Calculations on an O atom (bonded to 1 In and 2 Ga; 3.91 Å from the defect) at interstitial H (charge +1; as a hydroxyl; nearest metals Ga at 2.5 Å, In at 2.8 Å, In at 2.9 Å, In at 3.0 Å and In at 3.0 Å) in amorphous InGaZnO4 of low density (4.75 g/cm³) with DFT-r2SCAN (remark: not checked against measurements; a learned potential made the glass; includes a lasting rearrangement of the glass; without the cell's charged background, about 0.2 eV higher per unit of positive charge; with the core hole its sign may differ) yield an initial-state chemical shift of the O 1s binding energy from its mean in the defect-free film of -0.04 eV and an initial-state contribution to the O 1s binding energy shift, referenced to the same atom with no defect present of 0.02 eV.